First-principles data

[SevenNet-l3i5 (machine-learned potential)] In₄AuPt [R3̄m, No. 166]: shear modulus (Hill average) = 13.34 GPa, Young's modulus (Hill average) = 37.62 GPa, elastic constant C11 = 91.35 GPa, elastic constant C12 = 62.87 GPa, elastic constant C13 = 59.84 GPa, elastic constant C33 = 82.36 GPa
[MACE-MPA-0 (machine-learned potential)] Ni₇Co₂Fe₂Cu [P4̄m2, No. 115]: shear modulus (Hill average) = 96.31 GPa, Young's modulus (Hill average) = 247.9 GPa, elastic constant C11 = 273.6 GPa, elastic constant C12 = 150.9 GPa, elastic constant C13 = 153.6 GPa, elastic constant C33 = 281.2 GPa